Calculated properties

Measurements on LaBi (Fm-3m) find a Debye temperature of 179 K (NaCl type, calorimetric, extrapolated to 0 K). Within r2SCAN+D4, LaBi [Fm3̄m, No. 225] is found to have a Poisson's ratio (Voigt–Reuss–Hill average) of 0.256, a polycrystalline P-wave velocity of 3.411 km/s, a transverse elastic wave velocity in the polycrystal of 1.953 km/s and an elastic Debye temperature θD of 194.6 K.
B2 IrAl [Pm-3m] was studied in r2SCAN+rVV10, where its Poisson's ratio (Voigt–Reuss–Hill average) equals 0.308, its polycrystalline P-wave velocity equals 5.462 km/s, its transverse elastic wave velocity in the polycrystal equals 2.877 km/s and its elastic Debye temperature θD equals 404.0 K.
Experimentally, InN (P63mc) has a Debye temperature of 674 K (300 K). rock-salt InN [Fm-3m] was studied in r2SCAN, where its Poisson's ratio (Voigt–Reuss–Hill average) equals 0.255, its polycrystalline P-wave velocity equals 6.309 km/s, its transverse elastic wave velocity in the polycrystal equals 3.620 km/s and its elastic Debye temperature θD equals 514.1 K.
KCdCl₃ [Pm3̄m, No. 221] was studied in PBEsol+D3, where its Poisson's ratio (Voigt–Reuss–Hill average) equals 0.321, its polycrystalline P-wave velocity equals 4.502 km/s, its transverse elastic wave velocity in the polycrystal equals 2.313 km/s and its elastic Debye temperature θD equals 257.6 K.
CdFeO₂ [P4/mmm, No. 123] was studied in rev-vdW-DF2, where its Poisson's ratio (Voigt–Reuss–Hill average) equals 0.342, its polycrystalline P-wave velocity equals 5.149 km/s, its transverse elastic wave velocity in the polycrystal equals 2.523 km/s and its elastic Debye temperature θD equals 371.2 K.
Experiment gives Sn (Fd-3m) a Debye temperature of 210 K (gray). Experiment gives Sn (I41/amd) a Poisson's ratio of 0.33 (293 K, annealed), a Vickers hardness of 5 kgf/mm² and a transverse speed of sound of 1.67 km/s (298 K). Experiment gives Sn (phase not stated) a longitudinal speed of sound of 3.32 km/s (plate (bulk) velocity). Within r2SCAN+rVV10, alpha-Sn [Fd3̄m, No. 227] is found to have a Poisson's ratio (Voigt–Reuss–Hill average) of 0.269, an empirical Vickers hardness estimate of 3.769 GPa, a polycrystalline P-wave velocity of 3.737 km/s, a transverse elastic wave velocity in the polycrystal of 2.102 km/s and an elastic Debye temperature θD of 213.1 K.
CsMgF₃ [Pm3̄m, No. 221] was studied in PBE+U, where its Poisson's ratio (Voigt–Reuss–Hill average) equals 0.258, its polycrystalline P-wave velocity equals 4.893 km/s, its transverse elastic wave velocity in the polycrystal equals 2.794 km/s and its elastic Debye temperature θD equals 372.1 K.
C15 CaAl₂ [Fd3̄m, No. 227] was studied in PBE, where its Poisson's ratio (Voigt–Reuss–Hill average) equals 0.202, its polycrystalline P-wave velocity equals 6.796 km/s, its transverse elastic wave velocity in the polycrystal equals 4.154 km/s and its elastic Debye temperature θD equals 490.9 K.
Experimentally, KTaO3 (Pm-3m) has a Poisson's ratio of 0.27 and a Debye temperature of 594 K (cubic perovskite, from elastic constants). KTaO3 [Pm-3m] was studied in PBEsol, where its Poisson's ratio (Voigt–Reuss–Hill average) equals 0.239, its polycrystalline P-wave velocity equals 7.324 km/s, its transverse elastic wave velocity in the polycrystal equals 4.290 km/s and its elastic Debye temperature θD equals 606.8 K.
Within rSCAN, TiNiGe half-Heusler is found to have a Poisson's ratio (Voigt–Reuss–Hill average) of 0.255, a polycrystalline P-wave velocity of 6.539 km/s, a transverse elastic wave velocity in the polycrystal of 3.748 km/s and an elastic Debye temperature θD of 505.7 K.
Experiment gives RbCl (Fm-3m) a Poisson's ratio of 0.297 (rock salt, 295 K, Hill average from single-crystal stiffnesses, ultrasonic pulse), a longitudinal speed of sound of 3.068 km/s (rock salt, 300 K, Hill average of single-crystal elastic constants, resonance), a transverse speed of sound of 1.658 km/s (rock salt, 298 K, Hill average of single-crystal elastic constants, ultrasonic pulse) and a Debye temperature of 165 K. Within PBE, NaCl-type RbCl is found to have a Poisson's ratio (Voigt–Reuss–Hill average) of 0.271, a polycrystalline P-wave velocity of 3.024 km/s, a transverse elastic wave velocity in the polycrystal of 1.694 km/s and an elastic Debye temperature θD of 167.6 K.
Experimentally, PbTe (Fm-3m) has a Poisson's ratio of 0.26, a longitudinal speed of sound of 2900 m/s (NaCl type), a transverse speed of sound of 1600 m/s (NaCl type) and a Debye temperature of 127 K (NaCl type, 298 K, diffraction, X-ray Debye-Waller factors). Within r2SCAN+rVV10, altaite (PbTe) is found to have a Poisson's ratio (Voigt–Reuss–Hill average) of 0.246, a polycrystalline P-wave velocity of 3.183 km/s, a transverse elastic wave velocity in the polycrystal of 1.847 km/s and an elastic Debye temperature θD of 188.0 K.